Computed values

Task: estimate the transition-state theory on r2SCAN+rVV10 (no better than guessing on published processes) result for the initial uptake of HfCl4 after the inhibitor pyridine (100 Pa; a layer with a one-molecule gap in each cell wherever it stays) on bare TiN(100) versus amorphous SiO2 with 4.1 OH per nm² (precursor at 10 Pa) (remark: this method missed its lab check on sticking probabilities; first steps on ideal surfaces, not a film's selectivity; one patch of a glass that a learned potential made; the limits are for a further step that takes 1 s or no time; the slab has a lower form; this approach missed its lab check on selectivity; uptake on TiN(100) may be too high).
Answer: lower bound on log10 of the TiN(100):SiO2 uptake-rate ratio at 150 °C -6.6, lower bound on log10 of the TiN(100):SiO2 uptake-rate ratio at 250 °C -8.6, lower bound on log10 of the TiN(100):SiO2 uptake-rate ratio at 350 °C -9.9, upper estimate of the log10 relative uptake rate, TiN (100) versus SiO2, at 150 °C -3.0, upper estimate of the log10 relative uptake rate, TiN (100) versus SiO2, at 250 °C -3.4 and upper estimate of the log10 relative uptake rate, TiN (100) versus SiO2, at 350 °C -3.6